Computed values

Within r2SCAN + SOC, As2Ba2Ge (P21/c, #14) is found to have a r²SCAN energy gap with spin-orbit interaction of 0.67 eV.